According to PW91, a N substitutional on C in 3C-carborundum in F-43m (1 out of 16) (remark: doubtful: it includes the strain energy of another functional's geometry) has a substitution energy of -0.34 eV. According to PBEsol, a Ga substitutional on C in tetragonal CO4Si in I4_1md (x_Ga = 12.5%) has a net μ_spin per cell of 1 μ_B and a highest spin moment of any atom of 0.344 μ_B. According to PBE, LaPdRuSn2 in I-4m2 has an E_f of -0.51 eV/atom. At the PBEsol level, a Sb substitutional on Sn (next to 2 S and 4 Se) in a sheet of GeSSe5Sn2 (1 out of 6) shows a substitution energy of 0.67 eV. According to LDA, galaxite (manganese(II) aluminate) has a highest spin moment of any atom of 4.678 μ_B. In the lab, MnAl2O4 (Fd-3m) shows an ordered moment of 3.7 μB (spinel, for Mn, neutron diffraction). At the PET-OMat-S (machine-learned potential) level, a Mn substitutional on Cu in roquesite (copper indium disulfide) (1 out of 8) shows a substitution energy of 0.09 eV. At the PBE level, Ta3Se2S2 in Cm shows a D(E) averaged from about 0.4 eV below to about 0.4 eV above EF of 0.458 states/eV per atom. At the PBEsol level, a (001)-oriented slab of Ru (elemental ruthenium) (~9 Å thick, outermost Ru replaced by Ir) shows a workfunction of 5.51 eV. At the LDA level, orthorhombic CoIr2PdSi8 in Cmmm shows a D(E) averaged from about 0.4 eV below to about 0.4 eV above EF of 0.273 states/eV per atom and a PdCo3Si8–PdIr3Si8 mixing energy (Cmmm endmembers as reference) of 9.351 meV/atom. According to r2SCAN, orthorhombic Al2AsGaP2 (010) in Imm2 (t_film = 5.9 Å) has a calculated electronic band gap of 0.68 eV. According to LDA, a two-dimensional structure of monoclinic ordered ZrS0.5Se1.5 in Cm (1L) has an electron affinity of 5.45 eV. According to LDA, a neutral native C interstitial in graphite (carbon) in P6_3/mmc (48 atoms per supercell) has a highest spin moment of any atom of 0.002 μ_B.